First-principles data

low-density a-InGaZnO4 (ρ = 5.24 g/cm³), O atom (bonded to 1 Ga and 2 Zn; 3.82 Å from the defect) at an O vacancy (charge +2; the missing O was bonded to 2 In, 1 Ga and 1 Zn; nearest metals Zn at 1.9 Å, Ga at 2.0 Å, In at 2.3 Å, In at 3.1 Å and In at 3.6 Å) | HSE06 on r2SCAN geometries (remark: such values missed their lab check; a learned potential made the glass; includes a lasting rearrangement of the glass) | nuclear quadrupole coupling constant C_Q of ¹⁷O: 4.23 MHz